Simulation summary

We ran rev-vdW-DF2 on Mo(CH2CHCH2)(CH2CHCH)* dissociation into Mo(CH2CHCH2)* and CH2CHCH* on Mo(110) (remark: this method puts whole depositions too far uphill) and found that its reaction energy (each species adsorbed separately) is -0.05 eV.
We ran optB88-vdW//rev-vdW-DF2 on bond scission in CNH* to give NH* and a carbon adatom on Rh(111) with a pre-existing carbon adlayer of 4.0 atoms per nm² (periodic surface cell of 1.01 square nanometres) (remark: not checked against measurements; the layer rearranges into a higher form than its reference, and a lower one may exist) and found that its reaction energy (each species adsorbed separately) is 0.41 eV.
We ran r2SCAN+rVV10 on the ligand transfer F* + SiCl4 → Cl* + SiFCl3, which hands Cl to a top Al atom (originally bonded to 5 F) on α-AlF3(01-12) at its fivefold site (1.92 nm² cell) (remark: not checked against measurements; the ligand ends on another atom) and found that its reaction energy (from the separated reactants to the separated products) is -0.19 eV and its desorption energy of the gaseous product is 0.43 eV.
We ran ωB97M-V//r2SCAN+rVV10 on the reaction SiH3* + H* → SiH2* + H2(g) (elimination from an adsorbed fragment; the group's H leaves with the other site's H, and its Si atom bonds to that site) at two neighbouring atoms of a step's edge (C-SiH3 and C-H) on stepped (0001) surface of 4H-SiC (bilayer step height), all other surface sites capped by H (2.62 nm² simulation cell) (remark: not checked against measurements) and found that its reaction energy (to the separated products) is 2.53 eV, its reaction energy (to the adsorbed products, before desorption) is 2.46 eV and its desorption energy of the gaseous product is 0.07 eV.